Simulation summary

When AlB2-type zirconium boride is calculated with r2SCAN meta-GGA, the bulk modulus is 243 GPa. Experiment gives ZrB2 (P6/mmm) a bulk modulus of 215 GPa (AlB2 type).

When HgAl2Te4 (I-4) is calculated with r2SCAN+rVV10, the bulk modulus is 34 GPa.

When monoclinic ZnNiP2S6 (Cc, monoclinic) is calculated with r2SCAN+rVV10, the bulk modulus is 38 GPa.

We ran r2SCAN meta-GGA on SrMg2As2 (Pnma) and found that its bulk modulus is 49 GPa.

When tetragonal Zn2InSbN4 (I-4, tetragonal) is calculated with r2SCAN+rVV10, the bulk modulus is 152 GPa.

We ran r2SCAN+rVV10 on orthorhombic CsAs2S3 (Imm2, orthorhombic) and found that its bulk modulus is 8 GPa.

When monoclinic cadmium tin selenide (Cd14SnSe16) (Cm, monoclinic) is calculated with r2SCAN meta-GGA, the bulk modulus is 41 GPa.

When Si3C5 (I-42m) is calculated with r2SCAN meta-GGA, the bulk modulus is 259 GPa.